Computed values

ordered AlTa0.5Nb0.5O4 (space group Cm, monoclinic), ε_biax = -2% in the (100) plane by PBEsol (remark: doubtful) → hole mass (harmonic mean over directions) 3.017 m_e
Ge4NbNi4W3 (space group Pm, monoclinic), +1.5% biaxial strain parallel to (001), zero out-of-plane strain by PBEsol → density of states within about 0.4 eV of the Fermi level 0.489 states/eV per atom, energy relative to the unstrained cell 9.326 meV/atom, mean in-plane stress, positive in tension 7.167 GPa